Simulation summary

Crystal	Space group	System	Theory	Remark	Result	lab value
PdP2S6	C2, monoclinic	2D sheet, 2-layer stack	HSE06+D3	-	EA 5.28 eV	-
Sn2STe	Pmc21	(010) surface, 9.2 Å film	hybrid DFT (HSE06)	doubtful: the cells may differ in a second way, such as a distortion that only some of them made, so their differences needn't come from the stated change	theoretical minimum direct band gap 1.240 eV	-
Hf3Si2	P4/mbm, tetragonal	-	TM	-	D(E) averaged from about 0.4 eV below to about 0.4 eV above EF 0.657 states/eV per atom	-
CdMg4ZnTe6	Cm, monoclinic	-	WC	doubtful: it includes the strain energy of another functional's geometry	alloy formation enthalpy from the Cm parent compounds CdZn5Te6 and CdMg5Te6 12.57 meV per atom	-
Cs2MoF6	P-3m1, trigonal	neutral H at an interstitial site, 27-atom cell, chemical potentials of the pure elements	vdW-DF2	doubtful: it includes the strain energy of another functional's geometry	formation energy 1.07 eV	-
sodium trithiophosphate	Cmc2_1, orthorhombic	S-site Se (5-fold site), 4.17% Se doping	hybrid DFT (HSE06)	-	length of lattice vector a 9.570 Å; lattice parameter b 11.67 Å; cell parameter along the c axis 5.935 Å; average distance from the dopant atom to the nearest neighboring atom 2.228 Å; lattice volume change on a per-atom basis 0.643 %	-
Mg2AsP7	P1, triclinic	-	hybrid DFT (HSE06)	-	theoretical bandgap energy 1.09 eV	-
TiNb2WC2	Pm, monoclinic	neutral interstitial Ti, 24-atom simulation cell	DFT (r2SCAN)	-	D(E) averaged from about 0.4 eV below to about 0.4 eV above EF 0.451 states/eV per atom	-
Ga7P5Sb2	Cm, monoclinic	Ga-site Zn (site 3 of 7), 1-in-21 replacement	DFT (LDA)	doubtful: it includes the strain energy of another functional's geometry	substitutional energy -0.02 eV	-
theta-aluminium oxide	-	O-site H (site 1 of 3), 2.78% H doping	hybrid DFT (HSE06)	-	theoretical largest energy gap near the Fermi level 5.074 eV; theoretical energy gap between occupied and unoccupied states 1.484 eV; total spin magnetic moment of the cell 1 μ_B; maximum spin magnetic moment on a single atom 0.109 μ_B	undoped Al2O3 (θ, C2/m): band gap = 7.4 eV
Y6RuIn2	P31m, trigonal	Y-site Zr (14-fold site), 1-in-18 replacement	DFT (LDA)	-	D(E) averaged from about 0.4 eV below to about 0.4 eV above EF 1.207 states/eV per atom	-
Mo3Pd2N	P4_132, cubic	(001) slab, 8.5-Å-thick slab	r2SCAN+SOC	-	D(E) averaged from about 0.2 eV below to about 0.2 eV above EF 0.725 states/eV per atom	-